| Formula | Space group | Case | Theory | Substitution energy [eV] |
|---|---|---|---|---|
| Al4 As1 P3 | R3m, No. 160 | C_{As}, substituted fraction x = 1/4 | PBE | 2.0 |